Simulation summary

MACE-MPA-0 (machine-learned potential) predicts that L12-ordered Fe3Au (remark: without LO-TO splitting) has a highest optical phonon frequency at Γ of 218 1/cm.

PBEsol predicts that Al2 As3 Ga1 In1 Sb1 (Pm) (at 1 GPa) has a length of lattice vector a of 7.194 Å, a length of lattice vector b of 4.135 Å, a lattice parameter c of 7.194 Å, a mass density of 4.813 g/cc, an average nearest-neighbour interatomic distance of 2.511 Å and a shortest Al–X distance (X in the first shell) of 2.478 Å.

PBE gives O3 Pb1 Ti1 (R3m) an E_form of -2.3 eV per atom. Measurements on O3 Pb1 Ti1 (P4mm) find a formation enthalpy of -1195 kJ/mol, or -2.4765 eV/atom (298 K).

PBEsol gives C2 Nb1 Si1 (P3m1) an atomic volume of 12 Å³ per atom.